Computed values

formula	system	functional	remark	result
COS/Ru(0001), clean surface	coverage 0.99 per nm², intact	r2SCAN+rVV10	at best metastable, as a reacted form is lower in r2SCAN+rVV10	shortest bond from adsorbate S to surface Ru 2.41 Å; largest change in S-C bond length on adsorption 0.036 Å; largest change in C-O bond length on adsorption -0.004 Å
SO2 on unpassivated RuAl(110)	coverage 1.00 per nm², intact	vdW-DF2	-	shortest bond from adsorbate S to surface Ru 2.33 Å
HexSH adsorbed on bare RuO2(110)	coverage 0.85 per nm², intact	r2SCAN+rVV10	the slab's magnetism is unchecked; the slab's magnetism is probably much exaggerated; at best metastable, as a reacted form is lower in r2SCAN+rVV10	shortest bond from adsorbate S to surface Ru 2.44 Å; shortest bond from adsorbate H to surface Ru 2.01 Å; shortest hydrogen bond (S-H···O, from the adsorbate's H to the acceptor) 2.23 Å; largest change in C-H bond length on adsorption 0.020 Å; largest change in S-C bond length on adsorption 0.011 Å; largest change in C-C bond length on adsorption 0.010 Å